First-principles data

Compound  Symmetry  System  expt.  Theory  Remark  Result
cesium potassium iodide (Cs2KI3)  P-3m1, no. 164  -  -  PET-OMat-S (machine-learned potential)  -  C44 6.78 GPa; Poisson's ratio (Voigt–Reuss–Hill average) 0.288; polycrystalline longitudinal sound velocity 2.065 km/s; aggregate shear-wave velocity VS 1.128 km/s; Debye temperature from elastic constants 98.08 K
Al2B3As3Sb2  C2, no. 5  Ge_Al (site 2 of 2), 1 of 10 replaced  -  r2SCAN  -  substitution energy E_sub 1.51 eV
strontium silver bismuth selenide (SrAgBiSe3)  P21/m, no. 11  Sn_Bi, 1 of 4 replaced  -  AM05  doubtful: it includes the strain energy of another functional's geometry  substitution energy E_sub 0.40 eV
ordered InTe0.5S0.5  R3m, no. 160  2D sheet, 1-layer slab  -  HSE06+D3  -  calculated energy gap 1.63 eV
iridium rhodium zinc silicide (IrRhZnSi)  F-43m, no. 216  Zn_Si^0, 64 atoms/cell  -  r2SCAN  -  density of states N(E) averaged over approximately EF ± 0.4 eV 0.380 states/eV per atom
ordered Bi2Mo0.5W0.5O6  Cm, no. 8  -  -  SG4  doubtful  directional harmonic mean hole mass ⟨1/mh*⟩⁻¹ 2.050 m0
strontium copper nickel phosphide (SrCuNiP2)  I-4m2, no. 119  (100)-oriented surface, 8.0 Å thick  -  HSEsol  -  calculated energy gap 0.00 eV
Si6CGe5  C222, no. 21  O_i^0, 24 atoms/cell  -  r2SCAN  -  displacement d_max of the most displaced host atom 0.521 Å
Mg3Ir2Cu intermetallic  Cmmm, no. 65  (100)-oriented surface, 4.3 Å thick  -  r2SCAN  -  specific surface energy 1.33 J m⁻²
UNiB4  I4/mmm  P substituting for B (3-fold site), 1 in 32  -  LDA  -  density of states N(E) averaged over approximately EF ± 0.4 eV 0.987 states/eV per atom; spin polarization near the Fermi level 21.85 %; total spin moment ms of the cell 6.729 μ_B; maximum local spin moment 0.812 μ_B
BaAl2O4  Ama2  -  BaAl2O4 (P63): band gap 5.8 eV (approximate)  DD-PBE0  -  calculated largest eigenvalue gap in the neighborhood of the Fermi level 7.022 eV; calculated gap between the highest occupied and lowest unoccupied levels 7.022 eV
ordered Hg0.4Zn0.6S  Imm2, no. 44  -  -  PBEsol  -  bulk modulus 70 GPa
scandium aluminum germanide (ScAlGe)  P4/nmm, no. 129  (100)-oriented surface, 11.6 Å thick  -  r2SCAN  -  specific surface energy 1.22 J m⁻²
TaHfSe3Te  P3m1, no. 156  Ta_Hf^0, 24 atoms/cell  -  r2SCAN+D3(BJ)  -  average displacement of first-nearest-neighbor atoms away from the defect site -0.043 Å; displacement d_max of the most displaced host atom 0.046 Å
lithium rhenium oxide (LiReO3)  R3c, no. 161  -  -  HISS  -  density of states N(E) averaged over approximately EF ± 0.4 eV 0.337 states/eV per atom
V3MnIr4 intermetallic  Cmmm, no. 65  -  -  r2SCAN+rVV10  doubtful  density of states N(E) averaged over approximately EF ± 0.4 eV 0.705 states/eV per atom; spin polarization near the Fermi level -23.06 %; maximum local spin moment 3.328 μ_B